crystal & symmetry & functional & N(E) within ~0.2 eV of E_F [states/eV per atom] \\
\hline
InB3Sb2As2 & Amm2 & TM & 0.168 \\